Calculated properties

According to r2SCAN, monoclinic CuRhTe4 (P2/m, no. 10) (under 4 GPa) has a volume of 23 Å³/atom.
According to BEEF-vdW, monoclinic SnHgAg2S3Se (Cm, no. 8) (+1% axial strain in the [010] direction) has a volume of 27 Å³/atom.